First-principles data

NiAgSn2 (P21/m), -4.5% uniaxial strain along [010]; PBEsol; lattice constant a 5.619 Å; lattice constant b 3.878 Å; lattice constant c 7.275 Å; density 8.988 g/cm³; mean distance to the nearest neighbour 2.652 Å; shortest distance from Sn to its first shell of neighbours 2.642 Å